Computed values

Task: estimate the GGA-PBEsol result for Ru₅PtAg₄Cu₄ [#2].
Answer: average distance from Ru to its 12 nearest neighbors 2.669 angstrom

Task: estimate the GGA-PBEsol result for Fe2RuNi2Cu [C2].
Answer: average distance from Ru to its 12 nearest neighbors 2.516 angstrom and average distance from Fe to its 12 nearest neighbors 2.511 angstrom

Q: What does r²SCAN give for TaRuRh2 [Cmcm]?
A: The average distance from Ru to its 12 nearest neighbors is 2.730 angstrom.

Task: estimate the r²SCAN result for Ti3Co2RuSi3 [Amm2].
Answer: average distance from Ru to its 12 nearest neighbors 2.671 angstrom

Task: estimate the r²SCAN result for CoRuPt₂Ni₃ [#44].
Answer: average distance from Ru to its 12 nearest neighbors 2.648 angstrom

Q: What does GGA-PBEsol give for PtNiCuRu [#44]?
A: The average distance from Ru to its 12 nearest neighbors is 2.607 angstrom.

Q: What does r²SCAN give for Nb₄MnRuIr₆ [#12]?
A: The average distance from Ru to its 12 nearest neighbors is 2.739 angstrom and the average distance from Mn to its 12 nearest neighbors is 2.752 angstrom.

Q: What does r²SCAN give for Ru₃Pd₄ [#12]?
A: The average distance from Ru to its 12 nearest neighbors is 2.702 angstrom.

Task: estimate the r²SCAN result for NiCu₂Ru₆ [#71].
Answer: average distance from Ru to its 12 nearest neighbors 2.629 angstrom

Q: What does r²SCAN give for RuIrCo₂Zn₁₂ [#42]?
A: The average distance from Ru to its 12 nearest neighbors is 2.648 angstrom.

Q: What does r²SCAN give for CoNiRu₂Cu₃ [#44]?
A: The average distance from Ru to its 12 nearest neighbors is 2.576 angstrom.